* CuTeSeBr (space group P21/c): HSE calculated lowest direct bandgap 1.46 eV, calculated E_g^SOC 1.19 eV